First-principles data

Formula & Symmetry & Case & Functional & Remark & Result \\
\hline
AlB3N2As2 & P3m1, no. 156 & - & GFN1-xTB (tight binding) & without LO-TO splitting & maximum zone-center phonon frequency (no LO-TO splitting) 983 cm⁻¹ \\
orthorhombic magnesium silicon nitride & Pna21, no. 33 & +1.6% (001) biaxial strain & mBJ & - & effective mass of electrons 0.37 m_e \\